Q: What does r2SCAN+rVV10 give for the (110) facet of BO$_6$Sc$_3$ in Cmc2$_1$?
A: The surface energy is 1.62 J/m2.

Q: What does the study of doping limits (r2SCAN, against HSE06's band edges) give for Ba3Zn5In2O11 in F-43m?
A: The CBM energy minus n-type Fermi-level pinning energy is -0.30 eV and the p-type pinning energy relative to the VBM is 0.74 eV.

Task: estimate the r2SCAN result for the (011) facet of γ-O$_8$P$_2$Zn$_3$.
Answer: surface energy 0.56 J/m2

Task: estimate the r2SCAN result for UFe2Si2 in I4/mmm.
Answer: shear elastic modulus 37 GPa and E 100 GPa

Task: estimate the r2SCAN result for Cu$_2$GeSTe$_2$ in Imm2.
Answer: net magnetization 0.00 μB/atom

Task: estimate the r2SCAN result for corundum-type Mg$_4$Nb$_2$O$_9$.
Answer: elongation of the Wulff polyhedron 1, flatness of the equilibrium crystal habit 1.09, percentage area of the main crystallographic form in the equilibrium habit 36 %, mean surface energy of the equilibrium morphology 1.30 J/m2, formation energy of a 5 nm nanoparticle -2.908 eV/atom and sphericity of the Wulff shape 0.94

Q: What does r2SCAN+rVV10 give for Nb$_{25}$S$_{48}$ in Cm?
A: The crystal density is 4.55 g/cc, the energy relative to competing phases is -1 meV per atom, the atomization energy per atom is 5.59 eV/atom and the N(E$_F$) is 0.25 per eV per atom.

Q: What does r2SCAN+rVV10 give for Bi$_8$Se$_3$ in R-3m?
A: The volume per atom is 32.3 Å³ per atom.

Task: estimate the r2SCAN+U result for F$_5$K$_2$Mo in Pnma.
Answer: net magnetization 0.00 μB/atom

Task: estimate the r2SCAN result for AsCaK in P4/nmm.
Answer: crystal density 2.56 g/cc, energy relative to competing phases -70 meV per atom and atomization energy per atom 2.97 eV/atom

Task: estimate the r2SCAN+rVV10 result for Cd$_6$SiTe$_8$ in F-43m.
Answer: B$_0$ 32 GPa

Q: What does r2SCAN+rVV10 give for Ag$_2$GaSe$_3$ in Cc?
A: The crystal density is 5.83 g/cc, the energy relative to competing phases is 70 meV per atom, the atomization energy per atom is 3.22 eV/atom and the N(E$_F$) is 0.57 per eV per atom.

Task: estimate the a fit to the RPA's screening (on r2SCAN's bands) result for BiS$_2$ in C2/m.
Answer: screening wave vector 1.24 Å⁻¹

Q: What does r2SCAN give for the (100) facet of Au$_5$Co$_4$ in I4/mmm?
A: The work function is 4.74 eV.

Q: What does r2SCAN give for the (013) facet of NNb$_2$O$_5$Y in P1?
A: The surface energy is 1.33 J/m2.

Q: What does r2SCAN give for Ca4IrO6 in R-3c (remark: the magnetic order is undecided)?
A: The net magnetization is 0.09 μB/atom.